Computed values

With HSE, we obtain for triclinic Ru2OsP12 (No. 1) (remark: doubtful: it includes the strain energy of another functional's geometry) a mixing energy relative to OsP4 and RuP4 in the P-1 structure of 0.618 meV atom⁻¹. Calculations on triclinic RuOs2P12 (No. 2) with r2SCAN+rVV10 (remark: doubtful: it includes the strain energy of another functional's geometry) yield a mixing energy relative to OsP4 and RuP4 in the P-1 structure of 1.244 meV atom⁻¹.